Simulation summary

Crystal, Space group, Functional, Volume per atom [A^3/atom]
Y4LiZn, "P4/mmm, No. 123", PBEsol, 25.8
CaScGe2, Amm2, MACE-MPA-0 (machine-learned potential), 21.8